DFT results

| Compound | Space group | Method | Finite-temperature volume V at 300 K (DFT-PBEsol, vibrations included) [Å^3/atom] |
|---|---|---|---|
| Nd2NiMnO6 | P21/c | PBEsol, at 300 K with vibrations | 11.23 |